* GaAs, vacancy–zinc complex (V_Ga–Zn_Ga): DFT-HSE06 (remark: Zn_Ga–v_Ga(0) can rearrange into a lower defect; the host may rearrange around Zn_Ga–v_Ga(0); Zn_Ga–v_Ga can rearrange into a lower defect; shallow levels aren't counted) highest stable q 0 e
* ZnO, sodium–fluorine complex (Na_Zn–F_O): DFT-HSE06 (remark: a level of Na_Zn may be missing) complex binding energy (F_O^+ + Na_Zn^- -> (F_O–Na_Zn)^0, energy cost of separating the pair) 0.95 eV
* FeB-type TiSi [No. 62], isolated Sb solute atom: DFT-r2SCAN (remark: it replaces Si) E_sol at the solubility limit 1.51 eV, change in volume on solute incorporation 10.6 Å³ per solute atom
* CaGe4O9 [C2], Ca vacancy, in the growth that favours it most: r2SCAN with HSE06 band edges defect formation energy at the valence band maximum (q = +2) 3.37 eV, defect formation energy at the valence band maximum (q = +1) 4.29 eV, defect formation energy at the valence band maximum (q = -1) 6.14 eV, defect formation energy at the valence band maximum (q = -2) 8.12 eV